According to DFT (r2SCAN), a sulfur dopant on an oxygen site in bixbyite In₂O₃ (charge-neutral) has a distance from S to In (the nearest In) of 2.35 Å, a stretching force constant between S and In (the nearest In) of 10.7 eV/Å², a distance from S to In (the 2nd nearest In) of 2.43 Å, a stretching force constant between S and In (the 2nd nearest In) of 7.8 eV/Å², a distance from S to In (the 3rd nearest In) of 2.44 Å and a stretching force constant between S and In (the 3rd nearest In) of 7.3 eV/Å².